hydrogenated amorphous silicon carbonitride (SiCN:H) with 39% H (modelled as Si36N22C28H54), reaction Si-N + HBr → Si-Br + H-N of one molecule with one Si-N bond, mean over 3 typical bonds; rev-vdW-DF2 on r2SCAN+rVV10 geometries (remark: barely checked against measurements; the glass is a bond-switching model; probably about 0.2 eV too low, to judge by coupled cluster on molecules; many such bonds gave no path; at some sites the molecule is no longer intact at the start); reaction barrier measured from the molecule's most stable state beside the bond: 0.73 eV
bare GaN(10-10) surface, reaction NH3(g) → NH2* + H* (dissociative adsorption; NH2 goes to the Al atom and H to the N atom) at two bonded surface atoms (bare Al and bare N), A = 1.32 nm² per surface cell; RPBE//r2SCAN+rVV10 (remark: r2SCAN+rVV10 missed its lab check on barriers); Ea from the adsorbed state: 0.76 eV; ΔE‡ measured from the infinitely separated reactants: -0.65 eV
hydrogen-terminated silicon (111) with one Si-H bond per top-layer atom, etch step (*Si)GeH2F + H2O(g) → *SiH + GeH2F(OH)(g) (H2O breaking the last Ge-Si back bond), simulation cell of 1.15 nm²; r2SCAN+rVV10 (remark: this method missed its lab check on barriers); Ea (from the adsorbed state): 1.72 eV; transition-state energy minus the sum of the isolated reactant energies: 1.41 eV; reverse activation energy relative to the adsorbed products: 1.44 eV
2×1 reconstruction of the clean Si(001) surface, reaction BH3(g) → BH2* + H* (dissociative adsorption) at the two atoms of one dimer (bare Ge and bare Ge), A = 2.36 nm² per surface cell; RPBE//r2SCAN+rVV10 (remark: r2SCAN+rVV10 missed its lab check on barriers); Ea from the adsorbed state: 0.15 eV; ΔE‡ measured from the infinitely separated reactants: -0.77 eV; reverse activation energy: 0.14 eV
a-SiO2 (4.1 OH/nm²), reaction O-H* + GaMe3 → O-GaMe2* + CH4 (first ligand exchange), in-plane supercell area of 1.45 nm²; HSE06-D3(BJ)//r2SCAN+rVV10 with a ωB97M-V cluster correction (remark: r2SCAN+rVV10 missed its lab check on barriers; one patch of a glass that a learned potential made); activation energy Ea measured from the adsorbed state: 0.47 eV; energy of the activated complex with the isolated reactants taken as zero: -0.30 eV; reverse activation energy relative to the adsorbed products: 1.48 eV; overall kinetic barrier (largest E_later − E_earlier over all pairs of states, counting desorption): 0.47 eV
hydrogen-passivated silicon (001) 2×1 surface with one buried C atom just under the reaction site, reaction GeH4(g) + H* → GeH3* + H2(g) (exchange with a surface group; the molecule's Ge atom gives one of its own H atoms to the leaving group, and takes the surface's) at a surface Si atom, A = 2.36 nm² per surface cell; ωB97M-V//r2SCAN+rVV10 (remark: not checked against measurements); Ea from the adsorbed state: 2.27 eV; ΔE‡ measured from the infinitely separated reactants: 1.98 eV; reverse activation energy from the adsorbed products: 2.26 eV; overall kinetic barrier for reaction and desorption (largest cumulative climb between any state and a later one): 2.27 eV
rutile SnO2(110), hydroxylated with 4.7 terminal OH/nm² and 4.7 bridging OH/nm², reaction O-InMe2* + H2O → O-InMe(OH)* + CH4 (co-reactant's ligand exchange; following O-H* + InMe3 → O-InMe2* + CH4; the grafted In is bonded to one O and one OH of the surface), A = 1.29 nm² per surface cell; r2SCAN+rVV10 (remark: this method missed its lab check on barriers; a lower path may exist; sensitive to the slab's thickness); Ea from the adsorbed state: 1.06 eV; ΔE‡ measured from the infinitely separated reactants: 0.30 eV; reverse activation energy from the adsorbed products: 1.49 eV
amorphous Si3N4, surface groups: 4.3 NH2/nm² + 4.3 NH/nm², reaction N-H* + Mo(NtBu)2(NMe2)2 → N-Mo(NtBu)2(NMe2)* + HNMe2 (Mo(NtBu)2(NMe2)2 = bis(tert-butylimido)bis(dimethylamido)molybdenum) at a full inhibitor layer of butanal (bound by butanal → C4H8O*; 0.9 per nm²), A = 1.16 nm² per cell; optB88-vdW//r2SCAN+rVV10 (remark: not checked against measurements; crowded by its periodic images; its edge-sharing tetrahedra may be unusually reactive; one patch of a glass that a learned potential made; the slab has a lower form); activation barrier relative to the adsorbed state: 0.94 eV